First-principles data

Task: estimate the RPBE at r²SCAN's lattice result for B on Mg's site next to Sc on Mg's site in MgO in Fm-3m (charge +2, Cs symmetry).
Answer: mean distance from B to 3 O neighbours (for the defect's B) 1.417 Å